Simulation summary

Compound & Case & Theory & Remark & Core-level Rh 3d5/2 binding energy (from the Fermi level, calibrated to one measured line) [eV] & Core-level Rh 3d5/2 binding-energy shift (relative to the substrate's own line) [eV] & Initial-state part of the Rh 3d5/2 shift (relative to the substrate's own line) [eV] & Final-state (screening) part of the Rh 3d5/2 shift (relative to the substrate's own line) [eV] \\
\hline
bare Rh(111) surface & surface Rh atom (bonded to H and 9 Rh; level with the adsorbate-free surface's top heavy atom; one of 4 alike) beside reacted SiH2Cl2 (split into Cl2Si (on Rh) and 2 × H (on Rh)), coverage 1.01 per nm² & r2SCAN ΔSCF on r2SCAN+rVV10 geometries & its lab check passed, but had no case like this; other products may be lower & 306.80 & -0.42 & -0.47 & 0.05 \\